formula & case & functional & remark & IR intensity per cell with the field normal to the surface [km/mol] \\
\hline
Si(100)-(2×1) surface made up of H–Si–Si–OH dimers with all OH groups on one side of the row & band of the bend of SiH bonded to three Si (2 modes per cell) at the reacting site before the step O-H* + HfCl4 → O-HfCl3* + HCl, lateral cell size 1.2 nm² & r²SCAN+rVV10 & not checked against measurements; this method's intensities are noisy on Si and Ge, and weak ones by twofold or more & 0.2 \\
amorphous SiO2 surface model (OH coverage = 4.1 nm⁻²) & band of the bend of SiH bonded to two Cl and O (mixed with the skeletal bend at SiH bonded to two Cl and O; the higher in wavenumber of 2 such; one mode per cell) at the reacting site before the step O-SiHCl2* + H2O → O-SiHCl(OH)* + HCl (earlier: SiHCl3 binds at O-H and loses Cl as HCl), lateral cell size 1.5 nm² & rev-vdW-DF2 & not checked against measurements; one small patch, and a learned potential made the glass & 7.5 \\